delafossite PdCoO2 [R-3m], Ru substituting for Pd, 1 in 7
functional: r2SCAN meta-GGA
density of states within about 0.4 eV of the Fermi level: 0.246 states/eV per atom
spin polarisation near the Fermi level: -23.79 %
net spin moment of the cell: 1.996 μB

Pt₃Cu₂In [No. 12], Pd-for-Pt substitution (next to 6 Cu, 2 In and 4 Pt), 1/18 substitution
functional: r2SCAN meta-GGA
density of states within about 0.4 eV of the Fermi level: 0.367 states/eV per atom

Nb₂Cr₃Si [No. 166], neutral Cr vacancy defect, periodic cell with 24 atoms
functional: DFT (PBEsol)
density of states within about 0.4 eV of the Fermi level: 0.806 states/eV per atom

Ta₄FePt [No. 124], neutral Pt vacancy defect, periodic cell with 24 atoms
functional: HISS
density of states within about 0.4 eV of the Fermi level: 0.672 states/eV per atom

rock-salt TiC [Fm-3m], Cd substituting for Ti, 1 in 16
functional: HSE06 hybrid DFT
density of states within about 0.4 eV of the Fermi level: 0.160 states/eV per atom

In2CuMnS4 [I-42m], neutral S vacancy, 32-atom cell
functional: r2SCAN meta-GGA
density of states within about 0.4 eV of the Fermi level: 0.134 states/eV per atom
spin polarisation near the Fermi level: 9.07 %
net spin moment of the cell: 17.99 μB
largest spin moment on one atom: 4.323 μB

Hf₃Ti₂Sb₃ [No. 193]
functional: r2SCAN+SOC
density of states within about 0.4 eV of the Fermi level: 0.754 states/eV per atom

WMo₂Al [No. 131]
functional: r2SCAN meta-GGA
density of states within about 0.4 eV of the Fermi level: 0.405 states/eV per atom
shear modulus (Hill average): 137.4 GPa
Young's modulus (Hill average): 347.8 GPa
elastic constant C11: 471.6 GPa
elastic constant C12: 141.8 GPa
elastic constant C13: 125.5 GPa

Mg4PbP2As2 [P4/mmm], neutral Pb vacancy, 36-atom cell
functional: DFT (PBEsol)
density of states within about 0.4 eV of the Fermi level: 0.518 states/eV per atom

ZrCoZnIn [No. 216], neutral Zn antisite on the Zr site, periodic cell with 32 atoms
functional: r2SCAN+rVV10
density of states within about 0.4 eV of the Fermi level: 0.516 states/eV per atom
spin polarisation near the Fermi level: -43.50 %
net spin moment of the cell: 8.169 μB
largest spin moment on one atom: 1.504 μB

ordered TaAs₀.₄P₀.₆ [No. 187], Sb-for-P substitution (site 2 of 2), 1/9 substitution
functional: GAM
density of states within about 0.4 eV of the Fermi level: 0.179 states/eV per atom

VRh [No. 123], Hf-for-vanadium substitution, 1/16 substitution
functional: MVS
density of states within about 0.4 eV of the Fermi level: 1.014 states/eV per atom

HfZr₂NbN₄ [No. 166]
functional: r2SCAN meta-GGA
density of states within about 0.4 eV of the Fermi level: 0.341 states/eV per atom

TiTaSn4 [I4/mcm], Nb substituting for Ti, 1 in 4
functional: MS0
density of states within about 0.4 eV of the Fermi level: 0.584 states/eV per atom

LiBa₂Fe₂N₃ [No. 15], O-for-N substitution (6-fold site), 1/12 substitution
functional: MS1
density of states within about 0.4 eV of the Fermi level: 0.269 states/eV per atom
spin polarisation near the Fermi level: 9.88 %
net spin moment of the cell: 0.714 μB
largest spin moment on one atom: 2.319 μB

Ta₄AlB₁₀ [No. 191]
functional: r2SCAN+SOC
density of states within about 0.4 eV of the Fermi level: 0.244 states/eV per atom

Pt₂ZnAu [No. 15]
functional: DFT (PBEsol)
density of states within about 0.4 eV of the Fermi level: 0.501 states/eV per atom
shear modulus (Hill average): 38.37 GPa
Young's modulus (Hill average): 108.5 GPa
highest zone-centre vibration of the computed cell: 184.1 cm⁻¹
energy of mixing from PtZn and PtAu in the Pmmn structure: -18.93 meV/atom
Poisson's ratio (Hill average): 0.414

niobium(IV) selenide [No. 194], Ru-for-Nb substitution (site 2 of 2), 1/16 substitution
functional: GFN1-xTB (tight binding)
remark: doubtful: it relaxed to a cell whose proportions differ from the given one's by over 8%
density of states within about 0.4 eV of the Fermi level: 0.912 states/eV per atom

GaB₅P₆ [No. 1], Si-for-B substitution (site 3 of 5), 1/10 substitution
functional: DFT (PBEsol)
remark: doubtful: it relaxed to a cell whose proportions differ from the given one's by over 8%
density of states within about 0.4 eV of the Fermi level: 0.133 states/eV per atom

Pt7In3 [P-1], Au substituting for Pt (site 1 of 4), 1 in 21
functional: r2SCAN meta-GGA
density of states within about 0.4 eV of the Fermi level: 0.467 states/eV per atom

Fe₉Se₈ [No. 225]
functional: DFT (PBEsol)
remark: doubtful
density of states within about 0.4 eV of the Fermi level: 0.890 states/eV per atom
spin polarisation near the Fermi level: -51.00 %
largest spin moment on one atom: 1.880 μB

Ta₄AlGe [No. 97]
functional: DFT (PBEsol)
density of states within about 0.4 eV of the Fermi level: 0.618 states/eV per atom

Nb₇V [No. 139], neutral Nb vacancy defect (next to 12 Nb and 2 V), periodic cell with 32 atoms
functional: DFT (PBEsol)
density of states within about 0.4 eV of the Fermi level: 1.374 states/eV per atom

Ta₂RuSi₂ [No. 12], W-for-Ta substitution (10-fold site), 1/12 substitution
functional: GAM
density of states within about 0.4 eV of the Fermi level: 0.460 states/eV per atom

ordered Si₀.₅Ge₀.₂₅Sn₀.₂₅ [No. 166], B-for-Si substitution (next to 3 Ge and 1 Sn), 1/16 substitution
functional: HSE06 hybrid DFT
density of states within about 0.4 eV of the Fermi level: 0.090 states/eV per atom

ordered La₄As₂.₅P₀.₅ [No. 82], Sb-for-As substitution (site 2 of 2), with 10% antimony
functional: HSEsol+SOC
density of states within about 0.4 eV of the Fermi level: 0.668 states/eV per atom

Y₆GaTe₅ [No. 12], neutral Y vacancy defect (site 2 of 2), periodic cell with 36 atoms
functional: DFT (PBEsol)
density of states within about 0.4 eV of the Fermi level: 0.393 states/eV per atom

La₃In₄Ge [No. 140], Tl-for-In substitution, 1/16 substitution
functional: HSE03
remark: doubtful: the cells may differ in a second way, such as a distortion that only some of them made, so their differences needn't come from the stated change
density of states within about 0.4 eV of the Fermi level: 0.518 states/eV per atom

La₂Pt₄Al₃Si [No. 115], neutral La vacancy defect, periodic cell with 30 atoms
functional: HSE06 hybrid DFT
density of states within about 0.4 eV of the Fermi level: 0.469 states/eV per atom

caesium hexafluoroiridate(IV) [No. 225], neutral Ir vacancy defect, periodic cell with 36 atoms
functional: HSE06 hybrid DFT
density of states within about 0.4 eV of the Fermi level: 0.191 states/eV per atom
spin polarisation near the Fermi level: -99.84 %
net spin moment of the cell: 7 μB
largest spin moment on one atom: 1.112 μB

Rh5Te8 [P-3m1], Se substituting for Te (3-fold site), 1 in 16
functional: DFT (PBEsol)
density of states within about 0.4 eV of the Fermi level: 0.533 states/eV per atom

PdAu₂Cu₄Sn₅ [No. 156], Mn-for-Cu substitution (site 1 of 4), 1/12 substitution
functional: r2SCAN+rVV10
density of states within about 0.4 eV of the Fermi level: 0.401 states/eV per atom
spin polarisation near the Fermi level: -2.27 %
largest spin moment on one atom: 3.610 μB